DFT results

- BN(CH3)2 adsorbed on W(110): rev-vdW-DF2 d_min(B–W), adsorbate B to surface W 2.12 Å, d_min(N–W), adsorbate N to surface W 2.40 Å, d_B–N of the adsorbed species 1.46 Å, d_N–C of the adsorbed species 1.48 Å